When YScGaN₃ (Cmmm) is calculated with DFT-PBE, the conduction-band effective mass is 0.24 m₀.
When InGa3O6 (Cm) (at 12 GPa) is calculated with DFT-PBE, the conduction-band effective mass is 0.23 m₀.
When Sn₂ZrHfO₆ (P4/mmm) is calculated with DFT-PBEsol (remark: doubtful), the conduction-band effective mass is 0.25 m₀.
When lanthanum oxyselenide (P3̄m1) (ε_[0001] = -2%, uniaxial) is calculated with DFT-PBEsol, the conduction-band effective mass is 0.84 m₀.
We ran revTPSS on Ge₃SiO₈ (P2/m) (-1% isotropic strain within the (100) plane) and found that its conduction-band effective mass is 0.27 m₀.
We ran DFT-PBE on Y4Ga3BN8 (Pm) (on the lattice of In4Ga3BN8) and found that its conduction-band effective mass is 0.30 m₀.
We ran DFT-PBE on matlockite-type SrFBr (ε_[110] = -1%, uniaxial) and found that its conduction-band effective mass is 0.33 m₀.
We ran DFT (LDA) on Ba2ScTaO6 (P4/mmm) and found that its conduction-band effective mass is 0.42 m₀.
We ran DFT-PBEsol on In₄AlPAs₄ (Cm) (-2% isotropic strain within the (010) plane) (remark: doubtful: the gap is so narrow that the bands may be inverted) and found that its conduction-band effective mass is 0.03 m₀.
When RbVCrO₆ (Imma) (2 GPa) is calculated with DFT (LDA), the conduction-band effective mass is 0.50 m₀.
We ran DFT-PBEsol on ScCu₂AlO₄ (P3̄m1) and found that its conduction-band effective mass is 0.60 m₀.
When MgMnSe₂ (I4₁/amd) is calculated with DFT-PBEsol (remark: doubtful), the conduction-band effective mass is 0.42 m₀.